DFT-LDA gives a 2D sheet of ZnO an EA of 3.57 eV. DFT (PBEsol) gives In3AlO6 in R3 an electron effective mass of 0.18 m_e. r2SCAN+D4 gives BP in P63mc (at 10 gigapascals) a lowest q = 0 optical phonon frequency ν_opt (minus sign if imaginary) of 220.4 cm-1 and a one-third of the trace of the high-frequency dielectric tensor of 8.674. Measurements on BP (zinc-blende, F-43m) at ambient pressure find an electronic permittivity of 8.2. r2SCAN meta-GGA predicts that TiTaAl6 in Cmmm (biaxial ε∥ = -1.5%, (001) plane) has a near-Fermi-level density of states (DOS, window half-width ≈ 0.2 eV) of 0.266 states/eV per atom.